Computed values

At the PET-OMat-S (machine-learned potential) level, the (11-20) GaAlPSb surface (R3m) (8.3 Å film) shows a surface energy σ of 0.5 J m-2.